DFT results

## Ni segregated at the Σ9 (114)[1-10] symmetric tilt grain boundary in bcc Mo, one impurity atom per 0.84 nm²
r2SCAN results
remark: only its sign was checked against measurements
Rice-Wang change in work of separation per solute atom, solute left in its as-cleaved position (negative if embrittling): 0.01 eV
ΔW_sep (solute at its as-cleaved surface site): 0.00 J/m^2

## O at the (21-31) twin boundary in hcp Ru, one impurity atom per 0.93 nm²
RPBE results
remark: only its sign in r2SCAN was checked against measurements
Rice-Wang strengthening energy per solute atom (positive = strengthening, negative = embrittling), solute in its most stable site on either fracture surface: -2.51 eV

## Cl substituting for Cu at the coincidence interface of Al-terminated θ-CuAl2(001) with TiN(001), one solute atom per 0.72 nm², matched at 1:4 surface cells, rotated by 0°, TiN strained by 0.3% and 0.3%
RPBE results
remark: the same calculation in r2SCAN missed its lab check; an idealized interface, with no sites tried inside the TiN
Rice-Wang change in cleavage work per impurity atom (negative when embrittling), impurity left on the CuAl2 side of the cleaved interface: -1.95 eV

## P substituting for Al at the Σ3 (111)[1-10] symmetric tilt grain boundary in CsCl-type NiAl, one solute atom per 0.57 nm²
r2SCAN results
remark: not checked against measurements
Rice-Wang strengthening energy per solute atom (positive = strengthening, negative = embrittling), solute in its most stable site on either fracture surface: -1.24 eV
solute-induced change in work of separation, with the solute at its most stable site on either fracture surface: -0.35 J/m^2
E(solute at its most stable site on either fracture surface) − E(solute substituted in bulk NiAl): -1.85 eV

## interfacial Hf at coincident Cu(111)/Ru(0001), one impurity atom per 0.72 nm², near-coincidence match of 13:12 surface cells, in-plane rotation 16.1°, misfit accommodated by straining the ruthenium -2.7% and -2.7%
RPBE results
remark: the same calculation in r2SCAN missed its lab check; an idealized interface, with no sites tried inside the Ru; the conductor would break within itself first
Rice-Wang embrittlement energy per solute atom, signed negative for embrittlers and positive for cohesion enhancers, solute ending up on the Ru fracture surface: 0.34 eV

## Zn substituting for Si at the (112)[1-10] symmetric tilt grain boundary in C11b MoSi2, one solute atom per 0.82 nm²
r2SCAN results
remark: not checked against measurements
Rice-Wang strengthening energy per solute atom (positive = strengthening, negative = embrittling), solute in its most stable site on either fracture surface: -0.11 eV
solute-induced change in work of separation, with the solute at its most stable site on either fracture surface: -0.02 J/m^2
E(solute at its most stable site on either fracture surface) − E(solute substituted in bulk MoSi2): -0.37 eV

## Cu occupying an Al site at the coincidence-site-lattice Σ3 (112)[1-10] symmetric tilt boundary in L1_2 Al3Sc, one impurity atom per 1.64 nm²
r2SCAN results
remark: not checked against measurements; the host has moments that may be an artifact; the cut leaves faces that lie above the crystal's plain ones
Rice-Wang strengthening energy per solute atom (positive = strengthening, negative = embrittling), solute in its most stable site on either fracture surface: -0.25 eV
solute-induced change in work of separation, with the solute at its most stable site on either fracture surface: -0.02 J/m^2
E(solute at its most stable site on either fracture surface) − E(solute substituted in bulk Al3Sc): -0.28 eV

## S substituting for Ni at the metastable form of the coincidence interface of NiAl(110) with N-terminated wurtzite AlN(000-1), one solute atom per 0.93 nm², matched at 8:11 surface cells, rotated by 12.4°, AlN strained by 3.7% and -2.7%
r2SCAN results
remark: this method missed its lab check; an idealized interface, with no sites tried inside the AlN; the clean interface may be only metastable; a lower, rearranged form isn't counted; the conductor would break within itself first; the fracture surfaces are metastable
Rice-Wang change in cleavage work per impurity atom (negative when embrittling), impurity left on the NiAl side of the cleaved interface: -1.87 eV
change in ideal work of separation per unit area on solute segregation, solute remaining on the NiAl surface: -0.32 J/m^2

## C substituting for Si at the coincidence interface of B20 CoSi(001) with N-terminated TiN(111), A = 1.15 nm² per solute, coincidence lattice of 6:15 surface meshes, azimuthal rotation 0°, TiN strained by 1.5% and -2.4%
RPBE results
remark: the same calculation in r2SCAN missed its lab check; an idealized interface, with no sites tried inside the TiN; the host has moments that may be an artifact; the interface was relaxed in a higher electronic state
Rice-Wang change in cleavage work per impurity atom (negative when embrittling), impurity left on the TiN side of the cleaved interface: 1.41 eV

## interstitial H at the coincidence interface of Al3Sc(111) with Ti-terminated TiN(111), one solute atom per 0.87 nm², matched at 1:4 surface cells, rotated by 0°, TiN strained by -3.4% and -3.4%
r2SCAN results
remark: this method missed its lab check; an idealized interface, with no sites tried inside the TiN; the conductor would break within itself first
Rice-Wang change in cleavage work per impurity atom (negative when embrittling), impurity left on the TiN side of the cleaved interface: -0.61 eV
change in ideal work of separation per unit area on solute segregation, solute remaining on the TiN surface: -0.11 J/m^2

## WSi2 (C11b), (112)[1-10] symmetric tilt GB, P on W site, one impurity atom per 0.82 nm²
r2SCAN results
remark: not checked against measurements
Rice-Wang change in work of separation per solute atom, solute left in its as-cleaved position (negative if embrittling): -2.06 eV
ΔW_sep (solute at its as-cleaved surface site): -0.40 J/m^2
ΔE_seg,surf vs substitutional site in bulk WSi2, as-cleaved solute position, negative if bound: -4.63 eV

## carbon atom occupying an interstitial hole at the (111) twin grain boundary in MnP-type NiSi, one impurity atom per 1.14 nm²
PBEsol results
remark: not checked against measurements; the cut leaves faces that lie above the crystal's plain ones
Rice-Wang strengthening energy per solute atom (positive = strengthening, negative = embrittling), solute in its most stable site on either fracture surface: -0.41 eV

## Mn at the Cu(001)/TiN(001) coincidence interface, A = 0.83 nm² per solute, coincidence lattice of 13:9 surface meshes, azimuthal rotation 33.7°, TiN strained by 1.5% and 1.5%
PBEsol results
remark: the same calculation in r2SCAN missed its lab check; an idealized interface, with no sites tried inside the TiN
Rice-Wang embrittlement energy per solute atom, signed negative for embrittlers and positive for cohesion enhancers, solute ending up on the Cu fracture surface: 0.61 eV

## nitrogen at the Σ5 (310)[001] symmetric tilt grain boundary in fcc iridium, one impurity atom per 0.94 nm²
RPBE results
remark: only its sign in r2SCAN was checked against measurements
Rice-Wang strengthening energy per solute atom (positive = strengthening, negative = embrittling), solute in its most stable site on either fracture surface: -1.87 eV

## O solute at the Σ7(321)[-111] STGB of fcc Cu, one impurity atom per 0.96 nm²
r2SCAN results
remark: only its sign was checked against measurements
Rice-Wang strengthening energy per solute atom (positive = strengthening, negative = embrittling), solute in its most stable site on either fracture surface: -1.15 eV
solute-induced change in work of separation, with the solute at its most stable site on either fracture surface: -0.19 J/m^2

## Al at the Rh/TiN coincidence phase boundary with (111) planes facing each other and Ti-terminated TiN, A = 1.00 nm² per solute, coincidence lattice of 16:13 surface meshes, azimuthal rotation 13.9°, TiN strained by -0.4% and -0.4%
PBEsol results
remark: the same calculation in r2SCAN missed its lab check; an idealized interface, with no sites tried inside the TiN; the conductor would break within itself first
Rice-Wang change in cleavage work per impurity atom (negative when embrittling), impurity left on the TiN side of the cleaved interface: 1.89 eV

## Ta at the Σ5 (001) twist GB in fcc Rh, one impurity atom per 0.72 nm²
RPBE results
remark: only its sign in r2SCAN was checked against measurements
Rice-Wang strengthening energy per solute atom (positive = strengthening, negative = embrittling), solute in its most stable site on either fracture surface: -0.21 eV

## Ti substituting for Al at the Σ3 (111)[1-10] symmetric tilt grain boundary in IrAl with the CsCl structure, one impurity atom per 0.62 nm²
r2SCAN results
remark: not checked against measurements; the fracture surfaces are metastable
Rice-Wang strengthening energy per solute atom (positive = strengthening, negative = embrittling), solute in its most stable site on either fracture surface: 0.16 eV
solute-induced change in work of separation, with the solute at its most stable site on either fracture surface: 0.04 J/m^2
E(solute at its most stable site on either fracture surface) − E(solute substituted in bulk IrAl): -0.79 eV

## interfacial Sn in the Mo(110)/Al2O3(0001) coincidence interface (alpha polymorph of Al2O3, Al-terminated), A = 0.77 nm² per solute, coincidence lattice of 11:4 surface meshes, azimuthal rotation 7.1°, Al2O3 strained by 2.4% and -3.9%
r2SCAN results
remark: this method missed its lab check; an idealized interface, with no sites tried inside the Al2O3; the cell's two interfaces act on each other across the thin layer
Rice-Wang embrittlement energy per solute atom, signed negative for embrittlers and positive for cohesion enhancers, solute ending up on the Mo fracture surface: -1.80 eV
segregation-induced change in ideal work of fracture per unit area, solute ending up on the Mo fracture surface: -0.37 J/m^2

## Cu-site Ti at the symmetric tilt grain boundary with (112) boundary plane and [1-10] tilt axis in θ-CuAl2, one impurity atom per 0.83 nm²
PBEsol results
remark: not checked against measurements; the fracture surfaces are metastable
Rice-Wang strengthening energy per solute atom (positive = strengthening, negative = embrittling), solute in its most stable site on either fracture surface: 0.27 eV

## tellurium at the Σ5 (310)[001] symmetric tilt grain boundary in fcc silver, one impurity atom per 1.07 nm²
r2SCAN results
remark: only its sign was checked against measurements
Rice-Wang change in work of separation per solute atom, solute left in its as-cleaved position (negative if embrittling): -0.76 eV
ΔW_sep (solute at its as-cleaved surface site): -0.11 J/m^2

## fcc Al Σ9 (221)[1-10] symmetrical tilt grain boundary with Cu impurity, one impurity atom per 0.96 nm²
r2SCAN results
remark: only its sign was checked against measurements
Rice-Wang change in work of separation per solute atom, solute left in its as-cleaved position (negative if embrittling): 0.58 eV
ΔW_sep (solute at its as-cleaved surface site): 0.10 J/m^2

## S on the Ni site at the coincidence interface between NiAl(110) and Ta-terminated TaN(0001) in the WC structure, A = 1.51 nm² per solute, coincidence lattice of 13:20 surface meshes, azimuthal rotation 16.1°, TaN strained by 1.5% and -0.6%
PBEsol results
remark: the same calculation in r2SCAN missed its lab check; an idealized interface, with no sites tried inside the TaN; the conductor would break within itself first
Rice-Wang change in cleavage work per impurity atom (negative when embrittling), impurity left on the TaN side of the cleaved interface: -3.01 eV

## C at the Ru(0001)/TiN(001) coincidence interface, A = 1.01 nm² per solute, coincidence lattice of 16:11 surface meshes, azimuthal rotation 4.3°, TiN strained by 3.1% and -0.2%
r2SCAN results
remark: this method missed its lab check; an idealized interface, with no sites tried inside the TiN
Rice-Wang change in cleavage work per impurity atom (negative when embrittling), impurity left on the TiN side of the cleaved interface: 1.42 eV
change in ideal work of separation per unit area on solute segregation, solute remaining on the TiN surface: 0.22 J/m^2

## boron on Si sites in the tetragonal WSi2(110) / N-terminated TiN(111) coincidence interface, A = 0.71 nm² per solute, coincidence lattice of 4:9 surface meshes, azimuthal rotation 0.2°, TiN strained by 1.2% and 0.4%
RPBE results
remark: the same calculation in r2SCAN missed its lab check; an idealized interface, with no sites tried inside the TiN
Rice-Wang change in cleavage work per impurity atom (negative when embrittling), impurity left on the WSi2 side of the cleaved interface: 0.36 eV

## Cl substituting for Rh at the Σ3 (111)[1-10] symmetric tilt grain boundary in CsCl-type RhAl, one solute atom per 0.61 nm²
PBEsol results
remark: not checked against measurements; a lower, rearranged form isn't counted; the fracture surfaces are metastable
Rice-Wang strengthening energy per solute atom (positive = strengthening, negative = embrittling), solute in its most stable site on either fracture surface: -3.58 eV

## Bi at the Cu/TaN coincidence phase boundary, (111) plane of Cu against the N-terminated (0001) plane of WC-type TaN, A = 0.66 nm² per solute, coincidence lattice of 4:3 surface meshes, azimuthal rotation 30°, TaN strained by -0.6% and -0.6%
PBEsol results
remark: the same calculation in r2SCAN missed its lab check; an idealized interface, with no sites tried inside the TaN; the fracture surfaces are metastable
Rice-Wang change in cleavage work per impurity atom (negative when embrittling), impurity left on the TaN side of the cleaved interface: -2.85 eV

## Co-site Mo at the Σ11 symmetric tilt grain boundary with (113) boundary plane and [1-10] tilt axis in fluorite CoSi2, one impurity atom per 0.94 nm²
RPBE results
remark: not checked against measurements; the fracture surfaces are metastable
Rice-Wang strengthening energy per solute atom (positive = strengthening, negative = embrittling), solute in its most stable site on either fracture surface: -0.29 eV

## interstitial H at the coincidence interface of Pnma NiSi(010) with two sheets of graphene, 1 solute per 1.13 nm², 4:21 surface-cell coincidence, twist 12.6°, graphene strain 2.4% and 1%
rev-vdW-DF2 results
remark: the same calculation in r2SCAN missed its lab check; an idealized interface, with no sites tried inside the graphene
Rice-Wang change in cleavage work per impurity atom (negative when embrittling), impurity left on the NiSi side of the cleaved interface: -0.05 eV

## S substituting for Mo at the coincidence interface of tetragonal MoSi2(110) with bcc Ta(110), one solute atom per 1.06 nm², matched at 3:7 surface cells, rotated by 24.7°, Ta strained by 1.4% and -3.1%
RPBE results
remark: the same calculation in r2SCAN missed its lab check; an idealized interface, with no sites tried inside the Ta; the conductor would break within itself first
Rice-Wang change in cleavage work per impurity atom (negative when embrittling), impurity left on the MoSi2 side of the cleaved interface: -3.39 eV

## S substituting for Ni at the Σ11 (113)[1-10] symmetric tilt grain boundary in fluorite NiSi2, one solute atom per 0.72 nm²
RPBE results
remark: not checked against measurements
Rice-Wang change in work of separation per solute atom, solute left in its as-cleaved position (negative if embrittling): -1.85 eV

## interstitial H at the coincidence interface of tetragonal MoSi2(110) with TiN(001), A = 1.06 nm² per solute, coincidence lattice of 6:12 surface meshes, azimuthal rotation 1.7°, TiN strained by 2.7% and -3.8%
RPBE results
remark: the same calculation in r2SCAN missed its lab check; an idealized interface, with no sites tried inside the TiN
Rice-Wang change in cleavage work per impurity atom (negative when embrittling), impurity left on the TiN side of the cleaved interface: 0.13 eV